{"compound": "(110)-oriented ordered InP0.5As0.5 surface", "space_group": "P4/mmm", "system": "5.6 Å thick film", "method": "PBEsol+D3(BJ)", "remark": "doubtful: it includes the strain energy of another functional's geometry", "surface energy [J/m²]": 0.80}
{"compound": "Ti3In", "space_group": "Pm-3m", "system": "(111) surface, 9.5 Å film", "method": "r2SCAN", "density of states within about 0.2 eV of the Fermi level [states/eV per atom]": 1.399}
{"compound": "(101)-oriented Sc3Cu2Al surface", "space_group": "P4/mmm", "system": "12.3 Å thick film", "method": "r2SCAN", "surface energy [J/m²]": 1.69}
{"compound": "HfZrSi4C6", "space_group": "Cm", "method": "HSE06", "volume [Å³ per atom]": 12.0}
{"compound": "(11-20)-oriented SrCaAu2Zn2 surface", "space_group": "P-3m1", "system": "11.3 Å thick film", "method": "r2SCAN", "work function [eV]": 3.33}
{"compound": "RhCo8S8", "space_group": "I4/mmm", "system": "Sn on the Co site, sublattice concentration 1/16", "method": "HISS", "remark": "doubtful: the cell isn't fully relaxed", "density of states within about 0.4 eV of the Fermi level [states/eV per atom]": 0.192}
{"compound": "Cd4HgSeTe4", "space_group": "Cm", "method": "HSE06", "computed band gap [eV]": 0.77}
{"compound": "MgCdS2", "space_group": "Cm", "system": "(010) surface, 6.1 Å film", "method": "HSE06", "mean distance to the nearest neighbour [Å]": 2.421, "distance between the film's outermost nuclei [Å]": 4.365, "shortest distance between two atoms [Å]": 2.359}
{"compound": "Al3Ga2NP4", "space_group": "P1", "method": "LDA", "remark": "doubtful: it includes the strain energy of another functional's geometry", "energy of mixing from Al5NP4 and Ga5NP4 in the I-4 structure [meV/atom]": -22.04}
{"compound": "(110)-oriented Zr5NiZn4 surface", "space_group": "P4/mmm", "system": "9.2 Å thick film", "method": "r²SCAN+rVV10", "surface energy [J/m²]": 1.97}
{"compound": "Zr2Ge", "space_group": "I4/mmm", "method": "HSE06", "remark": "doubtful: it includes the strain energy of another functional's geometry", "energy of formation [eV per atom]": -0.76}
{"compound": "NbWMo", "space_group": "C2/m", "method": "PET-MAD-S 1.6 (machine-learned potential)", "volume [Å³ per atom]": 16.6}
{"compound": "M-type gadolinium orthotantalate", "system": "Lu on the Ta site, sublattice concentration 1/4", "method": "PBEsol", "net spin moment of the cell [μB]": 26, "largest spin moment on one atom [μB]": 6.836}
{"compound": "MgGe2I6", "space_group": "C2/m", "system": "two-dimensional (2D) nanosheet, thickness 1 layer", "method": "vdW-DF2", "remark": "doubtful: it includes the strain energy of another functional's geometry", "energy of formation [eV per atom]": -0.91}
{"compound": "In6PAs2Sb3", "space_group": "P1", "method": "r2SCAN", "lattice constant a [Å]": 4.454, "lattice constant b [Å]": 7.741, "lattice constant c [Å]": 11.78}
{"compound": "(311)-oriented lithia surface", "space_group": "Fm-3m", "system": "9.7 Å thick film", "method": "PBEsol", "surface energy [J/m²]": 1.56}
{"compound": "PtPdSi", "space_group": "P4/nmm", "system": "In substituting for Si, 1 in 8", "method": "PBEsol", "substitution energy [eV]": 0.69}
{"compound": "ordered Mg0.5Zn0.5O", "space_group": "Pmc2_1", "system": "neutral vacancy on the Mg sublattice, 32-site supercell", "method": "LDA", "net spin moment of the cell [μB]": 2, "largest spin moment on one atom [μB]": 0.365}
{"compound": "Ni8InSn2", "space_group": "Immm", "method": "r²SCAN+rVV10", "density of states within about 0.4 eV of the Fermi level [states/eV per atom]": 0.871}
{"compound": "ordered Si0.5Ge2.5N4", "space_group": "Pm", "system": "neutral vacancy on the Ge sublattice (site 3 of 5), 28-atom simulation cell, with respect to the elemental phases", "method": "PBEsol", "defect formation energy [eV]": 9.53}
{"compound": "(11-20)-oriented CrIr2Pd surface", "space_group": "R-3m", "system": "8.0 Å thick film", "method": "r2SCAN", "surface energy [J/m²]": 2.64}
{"compound": "Ga4NP2As", "space_group": "Cm", "system": "Te on the P site (site 2 of 4), sublattice concentration 1/12", "method": "r²SCAN+SOC", "remark": "doubtful: it includes the strain energy of another functional's geometry", "substitution energy [eV]": 1.64}
{"compound": "Zr6RuBi2", "space_group": "P31m", "method": "r2SCAN", "lattice constant a [Å]": 7.986, "lattice constant c [Å]": 3.681}
{"compound": "Zr5Al3", "space_group": "Fmmm", "method": "EAM (force field)", "remark": "doubtful: it relaxed to a cell whose proportions differ from the given one's by over 8%", "bulk modulus [GPa]": 87}
{"compound": "(010)-oriented Ca2CrNbO6 surface", "space_group": "P2_1/c", "system": "5.5 Å thick film", "method": "PBEsol", "remark": "not the ground state", "electron affinity [eV]": 2.86}
{"compound": "Au3SbBi2", "system": "film, in (100) orientation,, ~14 Å slab cut parallel to {11-20} of the hexagonal parent structure, with Pb occupying the outermost Bi sites", "method": "HSE06", "computed band gap [eV]": 0.00}
{"compound": "CaMgGa2", "space_group": "P4/mmm", "system": "Ag on the Mg site, sublattice concentration 1/8", "method": "vdW-DF-cx", "remark": "doubtful: it includes the strain energy of another functional's geometry", "substitution energy [eV]": 0.47}
{"compound": "(001)-oriented Pt3Ge2Si2 surface", "space_group": "C2/m", "system": "14.9 Å thick film", "method": "r2SCAN", "density of states within about 0.2 eV of the Fermi level [states/eV per atom]": 0.365}
{"compound": "ScCo2ZnGe2", "space_group": "P-3m1", "system": "Cd on the Zn site, sublattice concentration 1/6", "method": "N12", "remark": "doubtful: it includes the strain energy of another functional's geometry", "substitution energy [eV]": 1.33}
{"compound": "YBiO4", "space_group": "P2/c", "system": "(001) surface, 10.9 Å film", "method": "HSE06", "surface energy [J/m²]": 0.99}
{"compound": "InGaAlP3", "space_group": "Cmc2_1", "method": "r²SCAN+D3(BJ)", "energy of formation [eV per atom]": -0.52}
{"compound": "Mo2S3Te", "space_group": "C2/m", "system": "sheet, 2 layers", "method": "r²SCAN+D3(BJ)-ATM", "hole mass (harmonic mean over directions) [m_e]": 2.256}